monoclinic hafnia in P2$_{1}$/c, no. 14, defect pair of W at the Hf position and Al at the Hf position, charge -1, spin 1, about C1 symmetry, nucleus: Hf with 7 O at 2.04 to 2.25 Å, 3.45 Å from the atom with the most spin by r2SCAN on HSE06 geometries (remark: hardly checked against measurements for such a metal; the isotropic part lacks core polarization) → isotropic component of the ¹⁷⁷Hf hyperfine tensor 7.27 MHz, ¹⁷⁷Hf anisotropic hyperfine parameter b (A∥ = a + 2b) 0.23 MHz